Q: What does r2SCAN give for TiAl3 (I4/mmm) (D022 structure, in tension along [100], other stresses relaxed)?
A: The stiffness of the softest long-wavelength acoustic wave (at 12.5% tensile strain) is 13.2 GPa.

Q: What does r2SCAN give for aluminum nitride (F4̄3m, No. 216) (in shear on (111) along [1-10], other stresses relaxed)?
A: The stiffness of the softest long-wavelength acoustic wave (at 28% shear strain) is 10.0 GPa.

Q: What does r2SCAN give for Ru (P63/mmc) (in shear on (10-11) along [-12-10], other stresses relaxed)?
A: The stiffness of the softest long-wavelength acoustic wave (at 10.5% shear strain) is 126.1 GPa.

Q: What does r2SCAN give for indium arsenide (F4̄3m, No. 216) (under a constant hydrostatic pressure of 8 GPa, in shear on (111) along [11-2], other stresses relaxed, stress and strain counted from the hydrostatic state)?
A: The stiffness of the softest long-wavelength acoustic wave (at 21% shear strain) is 5.2 GPa.

Q: What does r2SCAN give for Ag3Sn (Pmmn) (D0a structure, axes b < c < a, in shear on (001) along [010], other stresses relaxed)?
A: The stiffness of the softest long-wavelength acoustic wave (at 10.5% shear strain) is 4.8 GPa.

Task: estimate the r2SCAN result for iridium monosilicide (Pnma, No. 62) (MnP-type structure, axes b < a < c, in tension along [010], other stresses relaxed) (remark: past the first instability in r2SCAN).
Answer: stiffness of the softest long-wavelength acoustic wave (at 17.5% tensile strain) -172.3 GPa, stiffness of the softest long-wavelength acoustic wave (at 20% tensile strain) -74.9 GPa, stiffness of the softest long-wavelength acoustic wave (at 22.5% tensile strain) -13.4 GPa and stiffness of the softest long-wavelength acoustic wave (at 25% tensile strain) -56.3 GPa